Cu8Al3 (C2/m), lead replacing aluminum (PbAl) (next to 1 Al and 11 Cu), 11.1% Pb-doped by r2SCAN -> density of states within about 0.4 eV of the Fermi level 0.252 states/eV per atom
CaSc2In3 (P4/mmm), lanthanum replacing calcium (LaCa), 1 out of 4 by PBEsol -> density of states within about 0.4 eV of the Fermi level 0.688 states/eV per atom
HfZr3Al2C2 (P3m1), neutral carbon self-interstitial (C(i)), 32-atom simulation cell by LDA -> density of states within about 0.4 eV of the Fermi level 0.423 states/eV per atom
TiFe2Ir (F-43m) by r2SCAN -> density of states within about 0.4 eV of the Fermi level 0.394 states/eV per atom, spin polarisation near the Fermi level -5.01 %, largest spin moment on one atom 3.061 μB
Co2AlGe (Fm-3m), gallium replacing aluminum (GaAl), 1 out of 8 by r2SCAN -> density of states within about 0.4 eV of the Fermi level 0.308 states/eV per atom, spin polarisation near the Fermi level 34.79 %, net spin moment of the cell 11.16 μB, largest spin moment on one atom 0.816 μB
Ba2AgZn3Sn4 (P-4m2), neutral barium self-interstitial (Ba(i)), 30-atom simulation cell by GAM -> density of states within about 0.4 eV of the Fermi level 0.370 states/eV per atom
TiRhCu4 (F-43m), neutral titanium monovacancy (VTi), 24-atom simulation cell by SG4 -> density of states within about 0.4 eV of the Fermi level 0.636 states/eV per atom
body-centered tetragonal In, substitutional lithium (LiIn), 1 out of 32 by HSE06 -> density of states within about 0.4 eV of the Fermi level 0.391 states/eV per atom
VNi2Al (P4/mmm), Cu substituting for Ni, 1 in 16 by r2SCAN -> density of states within about 0.4 eV of the Fermi level 0.863 states/eV per atom
SrRh2B2N (I4/mmm) by PBEsol -> density of states within about 0.4 eV of the Fermi level 0.293 states/eV per atom
TaMn2Ge (P4/mmm) by PBEsol -> density of states within about 0.4 eV of the Fermi level 0.813 states/eV per atom, spin polarisation near the Fermi level -47.11 %, shear modulus (Hill average) 114.6 GPa, Young's modulus (Hill average) 296.2 GPa, elastic constant C11 385.6 GPa, elastic constant C12 153.3 GPa
La2ScPd4Si3 (C222), arsenic replacing silicon (AsSi) (5-fold site), 1 out of 9 by PBEsol -> density of states within about 0.4 eV of the Fermi level 0.633 states/eV per atom
HfMoSi4 (P4/mmm) by LDA -> density of states within about 0.4 eV of the Fermi level 0.288 states/eV per atom
CaPtPb2O6 (Cmmm), neutral interstitial hydrogen (H(i)), 30-atom simulation cell by HSE06 -> density of states within about 0.4 eV of the Fermi level 0.071 states/eV per atom
La2NiN2 (I4/mmm), neutral nickel monovacancy (VNi), 25-atom simulation cell by optB88-vdW -> density of states within about 0.4 eV of the Fermi level 0.409 states/eV per atom
BaOsO3 (Pm-3m) by PBEsol -> density of states within about 0.4 eV of the Fermi level 0.639 states/eV per atom, spin polarisation near the Fermi level -1.40 %, largest spin moment on one atom 0.292 μB
Ba2IrO4 (I4/mmm), tellurium replacing iridium (TeIr), 1 out of 5 by r2SCAN -> density of states within about 0.4 eV of the Fermi level 0.383 states/eV per atom
InAu2Sb (Pmmn), lead replacing indium (PbIn), 12.5% Pb-doped by r2SCAN -> density of states within about 0.4 eV of the Fermi level 0.364 states/eV per atom
D019 MoIr3, copper replacing molybdenum (CuMo), 1 out of 6 by r2SCAN -> density of states within about 0.4 eV of the Fermi level 0.575 states/eV per atom
Pt4SSe7 (P3m1), iodine replacing selenium (ISe) (site 1 of 7), 1 out of 21 by vdW-DF-cx -> density of states within about 0.4 eV of the Fermi level 0.286 states/eV per atom
Hf2Zr2WC5 (R3m), titanium replacing hafnium (TiHf) (site 2 of 2), 16.7% Ti-doped by r2SCAN+SOC (remark: doubtful: the cells may differ in a second way, such as a distortion that only some of them made, so their differences needn't come from the stated change) -> density of states within about 0.4 eV of the Fermi level 0.195 states/eV per atom
Zr5Al3 (I4/mcm) by r2SCAN -> density of states within about 0.4 eV of the Fermi level 1.026 states/eV per atom
D019 MoCo3, antimony replacing molybdenum (SbMo), 1 out of 6 by vdW-DF-C09 -> density of states within about 0.4 eV of the Fermi level 1.044 states/eV per atom, spin polarisation near the Fermi level -2.21 %, net spin moment of the cell 3.037 μB, largest spin moment on one atom 0.238 μB
Mn27Co2 (Cm), far configuration by LDA (remark: doubtful) -> density of states within about 0.4 eV of the Fermi level 1.593 states/eV per atom, spin polarisation near the Fermi level 2.94 %, net spin moment of the cell 18.16 μB, largest spin moment on one atom 2.943 μB
Fe7CoB4 (Amm2), neutral cobalt on the boron site (CoB), 36-atom simulation cell by r2SCAN -> density of states within about 0.4 eV of the Fermi level 0.497 states/eV per atom, spin polarisation near the Fermi level -43.12 %, net spin moment of the cell 55.57 μB, largest spin moment on one atom 2.729 μB
LaZn3In (C2/m) by HSE06 -> density of states within about 0.4 eV of the Fermi level 0.372 states/eV per atom
MgPdGa (P-6m2), neutral Ga-on-Pd antisite, 36-atom cell by PBEsol -> density of states within about 0.4 eV of the Fermi level 0.325 states/eV per atom
Ca3YHf2As6 (C2/m) by r2SCAN -> density of states within about 0.4 eV of the Fermi level 0.272 states/eV per atom
IrSn (P-3m1), iron replacing tin (FeSn), 1 out of 18 by r2SCAN+rVV10 -> density of states within about 0.4 eV of the Fermi level 0.428 states/eV per atom, spin polarisation near the Fermi level -3.90 %, largest spin moment on one atom 3.500 μB
Nb2MoCN2 (P3m1), neutral nitrogen on the carbon site (NC), 24-atom simulation cell by TM -> density of states within about 0.4 eV of the Fermi level 0.163 states/eV per atom
VSn3S4Te4 (P3m1), antimony replacing sulfur (Sb(S)) (site 4 of 4), 1 out of 12 by optB86b-vdW (remark: doubtful: the cells may differ in a second way, such as a distortion that only some of them made, so their differences needn't come from the stated change) -> density of states within about 0.4 eV of the Fermi level 0.640 states/eV per atom, spin polarisation near the Fermi level 20.45 %, net spin moment of the cell 3.65 μB, largest spin moment on one atom 1.356 μB
Cr3Si-type Nb3Si, antimony replacing niobium (SbNb), 1 out of 24 by PBEsol -> density of states within about 0.4 eV of the Fermi level 0.830 states/eV per atom